Simulation summary

near-surface outward diffusion of atomic F in the Sc-terminated ScSi(010) slab, axes c < a < b, the most weakly bound atom of an adsorbed layer of 10.3 F atoms/nm² (6 per cell), with the others left on the surface, from its most stable site up to 2.15 Å deep to that on the surface by rev-vdW-DF2 (remark: not checked against measurements; metastable, as a structure with another adatom moved lies lower; the saddle leads to a state with another adatom moved; not the effective barrier, as the route passes a lower minimum that would trap the atom) -> energy of the saddle point relative to the starting site (without zero-point energy) 0.11 eV
inward diffusion of N at the Si-terminated C49-TiSi2(021) surface, axes a < c < b, the most weakly bound atom of an adsorbed layer of 9.8 N atoms/nm² (8 per cell), with the others left on the surface, from its most stable site on the surface to that up to 2.37 Å deep by BEEF-vdW on rescaled rev-vdW-DF2 geometries (remark: not checked against measurements; the real surface would probably be partly covered by its own adatoms; the layer reconstructs the surface, and other reconstructions may be lower; metastable, as a structure with one of the layer's atoms under the surface lies lower; a lower route may have been missed; the highest saddle may be that of a move along the surface; not the effective barrier, as the route passes a lower minimum that would trap the atom) -> energy of the saddle point relative to the starting site (without zero-point energy) 0.45 eV